1. monolayer SnS2 on a polar monolayer of CuBiP2S6, √3×√3 on 1×1 cells, rotated by 30°, the polar layer strained to fit, the polar layer's dipole away from SnS2, which lies on its side without the Cu: rev-vdW-DF2 (remark: not checked against measurements) VB edge position relative to E$_{vac}$ on the upper side -6.497 eV, conduction band edge E$_c$ relative to the vacuum level on the upper side -5.435 eV
2. delta-ZnCl$_2$ (100), reaction Zn* + 2 Cl* + 2 PEt3(g) → Zn vacancy + ZnCl2(PEt3)2(g) at a top Zn atom (originally bonded to 4 Cl), lateral cell area of 1.82 nm²: r²SCAN+rVV10 (remark: not checked against measurements) ΔE$_{rxn}$ per atom removed (overall reaction) 0.10 eV
3. aqueous cleavage of the Ti-N bond of Ti(OOH)(OH)2-NHTi(OH)3 (a cluster model of titanium nitride in peroxide) by OH⁻, explicit solvation by 3 extra waters, 1 molar etchant, hydrolytic mechanism: PBE0-D3(BJ)/SMD//B3LYP-D4 (remark: this method missed its lab check; includes the metal's uptake of water; the metal may hold too few waters; forms with a further bridge, which can be much lower, were left out) Gibbs free energy of association of the separated reactants into the reactant complex at 25 °C -35.1 kJ mol⁻¹
4. 4H-SiC [P63mc], vanadium (V, which isn't a vacancy) on Si's site next to a vacancy of C, on the hexagonal site of C and the quasi-cubic site of Si, net spin 1 μB at charge +2 and 2 μB at charge +1, in a metastable form at charge +1: HSE06 + one-dimensional multiphonon theory (remark: such values missed their lab check badly, and real capture can be far faster) direct multiphonon hole capture cross-section at 300 K, charge state +1 8.9e-18 cm², direct multiphonon hole capture cross-section at 150 K, charge state +1 1.6e-18 cm², direct multiphonon hole capture cross-section at 450 K, charge state +1 1.9e-17 cm², C$_p$ (300 K, direct multiphonon capture, defect charge q = +1 before capture) 8.2e-11 cm³/s, E$_a$(σ$_p$) near 300 K, q = +1 before capture 0.05 eV
5. amorphous In-Ga-O with In:Ga = 2:1, O atom (neighbours In at 2.00 Å (which has 5 O), In at 2.09 Å (5 O), In at 2.13 Å (6 O)), undefected host, quenched structure no. 7: r²SCAN ΔSCF (remark: not checked against measurements; a learned potential made the glass) O 1s chemical shift in binding energy, referenced to the average of all O sites in the defect-free film -0.54 eV
6. reaction SiCl* → Cl* + Si* on Ni-terminated δ-Ni2Si(100) (axes b < a < c) precovered with 3.8 SiCl per nm², simulation cell of 1.05 nm² in the surface plane: harmonic transition-state theory on RPBE//rev-vdW-DF2 log₁₀ of the forward rate constant k$_f$ (s⁻¹) at 200 °C 4.8, log₁₀ of the forward rate constant k$_f$ (s⁻¹) at 300 °C 6.2, log₁₀ of the forward rate constant k$_f$ (s⁻¹) at 400 °C 7.2, log10(k$_{rev}$/s⁻¹) at 300 °C, per site at unit coverages 7.0
7. RP-phase Sr$_4$Ti$_3$O$_{10}$ with 2 Pb_Sr per 2 f.u., lowest-energy ordering found, stress-free, P$\bar{1}$ symmetry, axes from the undistorted Ruddlesden-Popper structure (a ≤ b), single-domain clamped crystal at 0 K: DFT (LDA) (remark: the same calculation in r2SCAN+rVV10 missed its lab check; functionals disagree on whether it's polar) average static dielectric constant 135, static dielectric constant along a 191, static dielectric tensor component ε$_{bb}$ 138, c-axis static dielectric constant 74.7
8. loss of one H atom from adsorbed CH$_3$CHCHC(CH$_3$)O to the Al/Ru-terminated RuAl(110) surface, leaving CH$_3$CCHC(CH$_3$)O* and H*: rev-vdW-DF2 (remark: this method missed its lab check) activation energy from the adsorbed reactant 0.58 eV, apparent activation energy relative to the gas-phase reactant -1.87 eV
9. SF6 adsorbed on fluorinated anatase TiO2(101), with 5.2 terminal F and 5.2 bridging F per nm², coverage 0.86 per nm², intact: ωB97M-V//r²SCAN+rVV10 (remark: not checked against measurements) adsorption energy (negative if bound) -0.24 eV
10. Si(111):H (one H per top Si atom) after exchange of 5.2 H per nm² for Cl, one impact of a neutral 25 eV Ar atom, polar angle 0°, aim 0.1 Å from highest Si, trajectory clearing H at 1.5 Å above the top by 0.10 Å and Si at the top by 0.10 Å, T$_{slab}$ = 0 K, depth origin at the host's highest atom, positive downward: r²SCAN molecular dynamics (remark: one trajectory, not a mean) PE gain (t = 349.8 fs) 11.24 eV
11. C [Fd$\bar{3}$m, cubic], $\mathrm{Sn_{C}}$-$\mathrm{Mg_{C}}$ pair, charge +1, spin 1/2, about Cs symmetry, nucleus: C with 3 C at 1.49 to 1.61 Å, 1 Mg at 1.87 Å and 1 Sn at 2.31 Å, 3.11 Å from the atom with the most spin, mean of 2 alike: PBEsol on HSE06 geometries A$_{iso}$(¹³C) 27.2 MHz, dipolar ¹³C hyperfine coupling constant T (A∥ = a$_{iso}$ + 2T) 14.2 MHz, spin density integrated over the atom's Voronoi cell 0.116 electrons
12. bare Rh(111), ordered monolayer of the phosphonic acid C4H11O3P (R-PO(OH)2 → RPO3* + H2, R = butyl), 4.02 molecules per nm², 1 per cell: rev-vdW-DF2 (remark: this kind of calculation missed its lab check; such tilts were far too large) chain tilt θ$_t$ away from the perpendicular to the surface 45 degrees
13. MFM capacitor at V = 0 (film: Pca21 ZrO$_2$ (001), both electrodes: W (110)), 8 cation planes thick, bcc W strained to fit the film, abrupt single-domain model, polarization counted from cubic fluorite, with 1/2 O added and 1/2 H added for each outermost cation at its top interface, polarized away from the top interface: RPBE on r²SCAN+rVV10 geometries (remark: not checked against measurements; includes any change in the interface's reconstruction) energy of OH addition to the stoichiometric interface with respect to O$_2$ and H$_2$ at 0 K, uncorrected -3.68 eV per OH added
14. polar orthorhombic HfO$_2$ (space group Pca2_1) with 3.12% of the cations replaced by Sc and 3.12% by V, cell and ions relaxed to zero stress, single Hf$_{30}$ScVO$_{64}$ SQS cell: r²SCAN+rVV10 (remark: not checked against measurements) a-axis length 5.241 Å, unit-cell parameter b 5.008 Å, c-axis length 5.039 Å
15. TiAl [P4/mmm, tetragonal], L1₀, compressive loading along [100], remaining stress components relaxed to zero: DFT-r2SCAN (remark: run without spin, though a magnetic state lies lower at the highest stress) Ti-Al bond length (most elongated or least shortened bond) under a compressive strain of 10% 2.959 Å, Ti-Al bond length (most elongated or least shortened bond) under a compressive strain of 12% 2.989 Å, Ti-Al bond length (most elongated or least shortened bond) under a compressive strain of 14% 3.022 Å, Ti-Al bond length (most elongated or least shortened bond) under a compressive strain of 16% 3.060 Å
16. hydroxylated (0001) surface of α-Al$_2$O$_3$ at a bridging OH coverage of 15.3 nm⁻², band of the antisymmetric Mo-O stretch of O bonded to two Al and Mo (mixed with the skeletal bend at Al bonded to six O; one mode per cell) at the reacting site before the step O-H* + (O)2MoF4* → (O)3MoF3* + HF (earlier: MoF6 binds at O-H and loses F as HF, then the grafted group loses F as HF to another O-H), lateral cell size 1.4 nm²: DFT-PBEsol (remark: not checked against measurements; less sure, as it couples to atoms that were held; rough, from few k-points) IR band intensity per simulation cell (sum over both field directions parallel to the surface) 890 km/mol
17. OH/H-terminated GaN(10$\bar{1}$0) (one OH on each surface Ga, one H on each surface N), band of the antisymmetric Ga-N stretch of NH bonded to three Ga (mixed with the Ga-O stretch of OH bonded to Ga; 11 modes per cell), lateral cell size 1.0 nm²: r²SCAN+rVV10 (remark: less sure, as it couples to atoms that were held) harmonic wavenumber of the lowest mode in the band 567 cm^-1, highest harmonic normal-mode frequency within the band 624 cm^-1
18. AlAs:Zn (F-43m, N_Zn = 3.4×10²⁰ cm⁻³, 1.56% of Al sites), regularly spaced neutral dopants, constrained to the pristine r2SCAN cell: DFT-r2SCAN (remark: not checked against measurements) Δ(E$_V$ − E$_F$) due to SOC for the undoped host with rigid bands at the same hole concentration p 0.065 eV
19. aqueous oxidation of the Si-P bond of SiH2(OH)-PH2 (a cluster model of phosphorus-doped silicon) by peracetic acid with HF, 3 extra explicit H2O, preassociated etchant at 1 mol/L, multistep oxidation: ωB97M-V/C-PCM//B3LYP-D4 (remark: this method missed its lab check; the change with temperature is unreliable; a lower path may exist) base-10 logarithm of the per-bond Eyring rate in s⁻¹ at 80 °C and a pre-associated etchant concentration of 1 mol L⁻¹ -2.8
20. adsorbate-free RuO$_2$(110), ordered monolayer of the thiol C6H6S (R-SH → RS* + H*, R = phenyl, H* on a surface anion): r²SCAN+rVV10 on rev-vdW-DF2 geometries (remark: this kind of calculation missed its lab check; r2SCAN+rVV10's magnetism here may be an artefact; at one density or more, without spin, though the layer may be magnetic) grafting density σ with minimum energy per molecule (σ = 2.55, 3.4 or 5.1) 2.55 molecules/nm²
21. C_O with added H near the a-Al$_2$O$_3$/a-InGaZnO$_4$ interface, within non-crystalline InGaZnO$_4$, 0.1 Å from interface no. 2: DFT-r2SCAN (remark: one site in one model; one charge is only metastable; the glass itself may hold the carrier; the passivant doesn't stay bonded at the defect; includes a wider rearrangement of the stack; an unsure charge correction; the same calculation in HSE06 missed its lab check) defect level (+7/+5) above E$_V$ of a-InGaZnO$_4$ 1.75 eV
22. gaseous P(iPr)3, name: triisopropylphosphine: binary-encounter-Bethe (BEB) theory on Hartree-Fock orbitals with an ωB97M-V threshold (remark: not checked against measurements) electron-impact ionization rate constant (Maxwellian EEDF, T$_e$ = 2 eV) 8.6e-16 m³/s, electron-impact ionization rate constant (Maxwellian EEDF, T$_e$ = 3 eV) 5.9e-15 m³/s, electron-impact ionization rate constant (Maxwellian EEDF, T$_e$ = 5 eV) 3.6e-14 m³/s, electron-impact ionization rate constant (Maxwellian EEDF, T$_e$ = 10 eV) 1.9e-13 m³/s
23. monoclinic ZrO2 [P21/c], Cl on O's site next to N on O's site, charge +3, spin 1/2, on the O site with 3 Zr at a mean 2.09 Å and the O site with 3 Zr at a mean 2.09 Å, about C1 symmetry: DD-PBE0 on HSE06 geometries net unpaired spin on all chlorine atoms combined 0.01 electrons, net unpaired spin on all nitrogen atoms combined 0.76 electrons, net unpaired spin on all oxygen atoms combined 0.23 electrons, net unpaired spin on all zirconium atoms combined 0.01 electrons
24. reaction Ru(EtCp)(dmpd)* → Ru(EtCp)* + dmpd* on Ru(10-15) precovered with 5.9 NH per nm², 1.69 nm² cell, dmpd: 2,4-dimethylpentadienyl: r²SCAN+rVV10//rev-vdW-DF2 (remark: the same calculation in rev-vdW-DF2 missed its lab check on clean surfaces' barriers; the layer rearranges into a higher form than its reference, and a lower one may exist; the search may have missed a lower arrangement of the layer) activation energy from the adsorbed reactant 0.76 eV, apparent activation energy relative to the gas-phase reactant -1.62 eV